Calculated properties

PET-MAD-S 1.6 (machine-learned potential) run on OsRuAl4 [C2/m], +2.4% shear strain between [010] and [100] finished: lowest optical phonon frequency at Γ (imaginary shown as negative) = 126.2 1/cm
MACE-MPA-0 (machine-learned potential) run on ordered Ge0.75Sn0.25 [P3m1] finished: lowest optical phonon frequency at Γ (imaginary shown as negative) = 42.10 1/cm
revPBE run on hcp Ir [P63/mmc] finished: lowest optical phonon frequency at Γ (imaginary shown as negative) = 116.9 1/cm
WC run on ordered Cd0.25Hg0.75Te [P-4m2], +4.5% shear strain between [100] and [001] finished: lowest optical phonon frequency at Γ (imaginary shown as negative) = 22.54 1/cm
PBE run on GaInPSb [Pmm2] finished: lowest optical phonon frequency at Γ (imaginary shown as negative) = 55.61 1/cm
PET-OMat-S (machine-learned potential) run on Ta2O5 [Pmmn] finished: lowest optical phonon frequency at Γ (imaginary shown as negative) = 22.26 1/cm
non-SCC DFTB (tight binding) run on α-quartz SiO2 [P3121], +2.25% biaxial strain in the (0001) plane, other dimensions held finished: lowest optical phonon frequency at Γ (imaginary shown as negative) = 94.33 1/cm
PBEsol run on Ru5Pt [P-6m2] finished: lowest optical phonon frequency at Γ (imaginary shown as negative) = 72.61 1/cm
PET-OMAD-S (machine-learned potential) run on W2MoSi6 [C222], +2.4% biaxial strain in the (100) plane finished: lowest optical phonon frequency at Γ (imaginary shown as negative) = 131.4 1/cm
LDA run on cubic KSnI3, at 8 GPa (remark: doubtful: the k-mesh, or the interpolation on it, may be too coarse) finished: lowest optical phonon frequency at Γ (imaginary shown as negative) = -49.44 1/cm
MACE-MPA-0 (machine-learned potential) run on LaBiGa2O6 [P-3m1] finished: lowest optical phonon frequency at Γ (imaginary shown as negative) = 61.73 1/cm
EAM (force field) run on AlCu [P-6m2], +2.4% biaxial strain in the (0001) plane (remark: doubtful: it relaxed to a cell whose proportions differ from the given one's by over 8%) finished: lowest optical phonon frequency at Γ (imaginary shown as negative) = 131.3 1/cm